DFT results

| crystal | symmetry | theory | result |
|---|---|---|---|
| Cu<sub>2</sub>BS<sub>3</sub> | No. 9 | DFT-r2SCAN | elastic shear modulus 43.0 GPa; E-modulus 114 GPa; Poisson ratio (ν) 0.32; crystal density 4.28 g/cm^3; modulus of hydrostatic compression 105 GPa; universal elastic anisotropy (A<sub>U</sub>) 0.84 |
| YScCu2As4 | P4mm | DFT-r2SCAN | unscreened Drude plasma energy 5.14 eV; minimum unscreened plasma energy over polarizations 1.42 eV; lowest volume plasmon energy E<sub>p</sub> 17.19 eV; absorptance averaged over the solar spectrum in the opaque limit 44 %; fraction of daylight transmitted by a 10-nm-thick film 29 %; spectral extent of optical hyperbolicity 0.72 eV |
| BaAc<sub>2</sub>Tl<sub>3</sub> | No. 123 | DFT-r2SCAN | density of states at the Fermi level 0.74 per eV per atom |
| Li2PuCl6 | P42/mnm | r2SCAN shifted to the HSE06 gap | zero-frequency electronic refractive index 1.82; optical dielectric constant 3.32; index of refraction at 589 nm 1.88; long-wavelength birefringence 0.044; Δn at 589 nm 0.039; photon energy at which the direct absorption coefficient reaches 1 μm⁻¹ 2.69 eV |
| BaMg6Sn4 | P-6m2 | DFT-r2SCAN | V<sub>zz</sub>(Ba) -8.78 ×10²¹ V/m²; Ba quadrupolar asymmetry parameter η<sub>Q</sub> 0.00; Ba quadrupolar coupling constant C<sub>Q</sub> (absolute value) 50.1 MHz; Ba NQR frequency ν<sub>NQR</sub> (highest line) 25.0 MHz |
| Ag<sub>2</sub>AuZn | No. 139 | DFT-r2SCAN | average Ag Bader charge 0.05 e; average Au Bader charge -0.61 e; average Zn Bader charge 0.51 e |
| CuC<sub>10</sub>O<sub>2</sub>N<sub>2</sub>H<sub>8</sub>S<sub>2</sub> | No. 2 | r2SCAN+rVV10 shifted to the HSE06 gap | zero-frequency electronic refractive index 1.94; optical dielectric constant 3.75; index of refraction at 589 nm 2.01; long-wavelength birefringence 0.587; Δn at 589 nm 0.666; Abbe number V<sub>d</sub> 17 |
| Y<sub>2</sub>IrTe | No. 160 | r2SCAN+rVV10 | enthalpy of formation -1.15 eV/atom |
| BaHgSnS<sub>4</sub> | No. 34 | r2SCAN+rVV10 | m<sub>e</sub>* 0.40 m0 |
| Li<sub>3</sub>MnTaO<sub>6</sub> | No. 5 | r2SCAN+U | volume 9.8 A^3/atom |
| CaMgPd<sub>5</sub>P<sub>2</sub> | No. 123 | DFT-r2SCAN | interband ε<sub>2</sub> at 0.5 eV 40; interband ε<sub>2</sub> at 0.75 eV 43; interband ε<sub>2</sub> at 1 eV 44; interband ε<sub>2</sub> at 1.25 eV 39; interband ε<sub>2</sub> at 1.5 eV 33; interband ε<sub>2</sub> at 2 eV 23 |
| V<sub>2</sub>O<sub>3</sub>F | No. 63 | r2SCAN+U | V 3d orbital occupancy per atom 3.0; occupied V 3d band centre relative to the VBM -3.09 eV; O 2p orbital occupancy per atom 4.9; occupied O 2p band centre relative to the VBM -4.28 eV; F 2p orbital occupancy per atom 5.6; occupied F 2p band centre relative to the VBM -6.12 eV |
| Zr2CuAu | P4mm | DFT-r2SCAN | density of states at the Fermi level 0.54 per eV per atom |
| Sr3CaN2Cl2 | Cm | r2SCAN shifted to the HSE06 gap | zero-frequency electronic refractive index 2.05; optical dielectric constant 4.19; index of refraction at 589 nm 2.15; long-wavelength birefringence 0.007; Δn at 589 nm 0.004; Abbe number V<sub>d</sub> 13 |
| V6RhSi | Pm-3 | DFT-r2SCAN | shortest V–V bond length 2.34 angstrom; V–Si nearest-neighbor distance 2.63 angstrom; V–Rh nearest-neighbor distance 2.64 angstrom |
| Y<sub>4</sub>MgSe<sub>5</sub> | No. 87 | DFT-r2SCAN | average Y Bader charge 1.68 e; average Mg Bader charge 1.68 e; average Se Bader charge -1.68 e |